r2SCAN meta-GGA predicts that ilmenite-type ZnSnO₃ has a calculated band gap volume deformation potential of -4.61 eV, a band gap pressure coefficient of 27.7 meV per GPa and a calculated direct-gap volume deformation potential aV of -4.39 eV.
r2SCAN meta-GGA predicts that orthorhombic Bi₂SiO₅ in No. 36 has a calculated band gap volume deformation potential of -1.35 eV, a band gap pressure coefficient of 18.0 meV per GPa and a calculated direct-gap volume deformation potential aV of -1.35 eV.
r2SCAN meta-GGA gives ScNbNi2Sn2 in I-42d a calculated band gap volume deformation potential of -0.53 eV, a band gap pressure coefficient of 4.1 meV per GPa and a calculated direct-gap volume deformation potential aV of -0.53 eV.
r2SCAN meta-GGA predicts that Sn2Te5 in C2/m has a calculated band gap volume deformation potential of 6.50 eV and a calculated direct-gap volume deformation potential aV of 2.62 eV.
r2SCAN meta-GGA gives wurtsalt ZnZrN₂ a calculated band gap volume deformation potential of -0.25 eV and a band gap pressure coefficient of 1.3 meV per GPa.